Calculated properties

LuTi2Ga4 [I4/mmm]
functional: DFT-r2SCAN
bulk modulus: 106 GPa